DFT results

rhombohedral ordered InTe0.125S0.875 [R3m]
functional: r²SCAN+rVV10
calculated Kane parameter Ep for the transition across the lowest direct bandgap: 2.28 eV

rhombohedral CdTe [R3m]
functional: DFT (r2SCAN)
calculated Kane parameter Ep for the transition across the lowest direct bandgap: 8.17 eV

orthorhombic Ga4Se3 [Pnnm]
functional: DFT (r2SCAN)
calculated Kane parameter Ep for the transition across the lowest direct bandgap: 1.87 eV

orthorhombic Ti2O3 [Pbcn]
functional: r²SCAN+U
calculated Kane parameter Ep for the transition across the lowest direct bandgap: 0.05 eV
calculated absorption onset relative to the band gap: 0.06 eV
birefringence value (Δn) at λ = 589 nm: 0.150
589 nm refractive index: 2.44

tetragonal Ga8Sn3Te17 [P4]
functional: r²SCAN+rVV10
calculated Kane parameter Ep for the transition across the lowest direct bandgap: 0.97 eV

Sr2CuO3 [Immm]
functional: r²SCAN+U
calculated Kane parameter Ep for the transition across the lowest direct bandgap: 1.20 eV
calculated absorption onset relative to the band gap: 0.10 eV
birefringence value (Δn) at λ = 589 nm: 0.624
589 nm refractive index: 1.63

LuBi3O6 [Ia-3]
functional: DFT (r2SCAN)
calculated Kane parameter Ep for the transition across the lowest direct bandgap: 0.53 eV

CaMnO3 [R-3]
functional: r²SCAN+U
calculated Kane parameter Ep for the transition across the lowest direct bandgap: 0.11 eV
calculated absorption onset relative to the band gap: 0.04 eV
birefringence value (Δn) at λ = 589 nm: 0.257
589 nm refractive index: 2.61